DFT results

PBE+D4 predicts that a two-dimensional crystal of AlN has an ionization energy of 5.3 eV.
PBE0@PBE predicts that the (110) surface of ordered Ga0.5Al0.5N (P4/mmm, no. 123) (14.5 Å film) has an ionization energy of 5.5 eV.
HSE06@PBE gives a two-dimensional crystal of MgPb3I8 (P2/m, no. 10) (2 layers) an ionization energy of 6.5 eV.
HSE06 gives the (11-20) surface of LaCuOS (P-6m2, no. 187) (8.0 Å film) an ionization energy of 4.2 eV.
PBEsol+D3 predicts that a two-dimensional crystal of monoclinic InSe (3 layers) has an ionization energy of 5.5 eV.
PBE predicts that the (11-20) surface of CuPt-ordered GaAs0.5Sb0.5 (6.4 Å film) has an ionization energy of 4.8 eV.
HSEsol predicts that a sheet of PtS2 (P-3m1) (1 layer) has an ionization energy of 7.1 eV.
r2SCAN gives the (100) surface of TiWO5 (Pmn21) (7.6 Å film) an ionization energy of 7.3 eV.